| Crystal | Space group | Case | Theory | Result |
|---|---|---|---|---|
| KAuSe | Cmcm | - | HSE06 | calculated minimum vertical band gap 2.996 eV |
| CsAcTeSe | R3m | - | LDA | calculated minimum vertical band gap 2.136 eV |
| AgRhSe2 | R-3m | at the lattice parameters of NaRhSe2 | HSE06 | calculated minimum vertical band gap 1.253 eV |
| CsAcSe2 | P6_3/mmc | (11-20) in-plane biaxial strain of +1.6% | WC | calculated minimum vertical band gap 2.493 eV |
| PbZnSeTe | P3m1 | - | PBEsol0+SOC | calculated minimum vertical band gap 0.996 eV |
| Hg3ZnS2Te2 | Pmm2 | - | HSE06 | calculated minimum vertical band gap 0.220 eV |
| NaAgAl2S4 | I-4 | (001)-plane biaxial strain: +2%, cell clamped out of plane | HSE06 | calculated minimum vertical band gap 3.673 eV; E(ε) − E(0) 6.518 meV/atom; mean biaxial stress (tension positive) 2.251 GPa |
| AlPO4 (aluminium phosphate) | P2_1 | (001) in-plane biaxial strain of +1.2% | SOGGA | calculated minimum vertical band gap 5.550 eV |
| SrV2O6 (strontium metavanadate) | C2/m | - | HSE06 | calculated minimum vertical band gap 4.664 eV; modulus of rigidity (Hill average) 22.48 GPa; modulus of elasticity (Hill average) 57.27 GPa; Hill-averaged Poisson ratio 0.274; longitudinal wave speed c_L in a polycrystal 4.753 km s⁻¹; transverse sound velocity v_t of the polycrystalline aggregate 2.653 km s⁻¹ |
| Sr2CaS3 | P-3m1 | - | PBEsol+D3(BJ) | calculated minimum vertical band gap 3.263 eV |
| Sn2GeSe6 | R-3 | - | HSE06+D3(BJ) | calculated minimum vertical band gap 1.186 eV |
| RbCaH2F | P4/mmm | - | DSH | calculated minimum vertical band gap 6.168 eV |
| TlNbO3 | P4mm | - | HSE06 | calculated minimum vertical band gap 3.614 eV |
| RbKCaH4 | I4mm | [001]–[100] shear strain: +3.6% | HSE06 | calculated minimum vertical band gap 4.514 eV; E(ε) − E(0) 1.008 meV/atom; shear stress 0.436 GPa |
| Mg2Cd2SeS3 | P1 | - | WC | calculated minimum vertical band gap 1.558 eV |
| Ca2BiBr | R-3m | uniaxial [0001] strain of +2% | HSE06 | calculated minimum vertical band gap 1.115 eV; E(ε) − E(0) 1.136 meV/atom; uniaxial tensile stress (negative in compression) 0.551 GPa |
| Li3NbS3Te | R3m | +2% biaxial strain in the (0001) plane, other dimensions held | DSH | calculated minimum vertical band gap 4.691 eV |
| CsNaOsO4 | I-4 | - | HISS+SOC | calculated minimum vertical band gap 3.252 eV; modulus of rigidity (Hill average) 5.97 GPa; modulus of elasticity (Hill average) 15.93 GPa; elastic stiffness coefficient c11 31.36 GPa; elastic stiffness coefficient c12 6.43 GPa; elastic stiffness coefficient c13 11.30 GPa |
| LaYCu2O4 | P-3m1 | - | HSE06 | calculated minimum vertical band gap 4.028 eV |
| CdZn4S4Se | R3m | - | TASK | calculated minimum vertical band gap 2.292 eV |
| ZrRu2Si | Fm-3m | uniaxial [001] strain of -1% | LC-ωPBE | calculated minimum vertical band gap 5.012 eV |
| GaAlN2 | R3m | - | HSE12s | calculated minimum vertical band gap 4.199 eV |
| Si13C | I-4m2 | at the lattice parameters of Ge13C | HSE06 | calculated minimum vertical band gap 0.614 eV |
| SrGa2O4 (strontium gallate) | Pnma | at the lattice parameters of SrAl2O4 | HSE06 | calculated minimum vertical band gap 5.596 eV |